Calculated properties

Crystal, System, Theory, Cl 3p contribution to the hole orbital after ionisation without geometry relaxation [%], Root-mean-square (RMS) radius of the orbital from which the electron is removed in vertical ionization [angstrom]
gaseous TaCl3(OiPr)2, name: trichlorodiisopropoxotantalum, ωB97M-V//ωB97X-D3(BJ), 98, 2.2